Simulation summary

HSE06 ΔSCF on r²SCAN+rVV10 geometries predicts that an F atom (bonded to Si and Ge of the surface) of reacted XeF2 (split into Xe (with no bond to the surface), F (on Ge and Si) and F (on Si)) on chlorine-passivated Si0.5Ge0.5(100)-2×1 surface (one Cl on each dimer atom) (coverage 0.82 per nm²) (remark: its lab check passed, but had no case like this; one random arrangement of the alloy; other products may be lower) has a core-level F 1s binding energy (from the vacuum level of the adsorbate-free surface, calibrated to one measured line) of 691.85 eV.
r²SCAN+rVV10 predicts that N(ads) on bare GaSb(110), atomic adsorption (coverage 0.63 per nm²) (remark: this method missed its lab check; a bond of the surface opens) has an adsorption energy (negative if bound) of -3.39 eV and an adsorption energy (against half a free N2 molecule) of 1.40 eV.
ωB97X-D3(BJ) gives gaseous MoH(CH3O)(EtCp)2 a dipole moment of 1.80 D.
r²SCAN+rVV10 predicts that N-doped Pca2₁ ZrO2 with N substituting on 3.12% of the anion sublattice and compensating O vacancies on 1.56% of O sites ((001) film at -2% biaxial strain, Zr32O61N2 cell, lowest unconstrained path found for polarization reversal in 32 formula units) has a volume per cation site (at the transition state) of 33.07 Å³ and a calculated band gap (at the transition state) of 3.88 eV.